orthorhombic AgMo (Amm2, orthorhombic)
functional: PET-OMat-S (machine-learned potential)
lowest Γ-point phonon frequency excluding acoustic modes (imaginary reported as negative): 71.63 1/cm

calcite-type indium orthoborate
functional: DFT-r2SCAN
formation energy: -2.3 eV per atom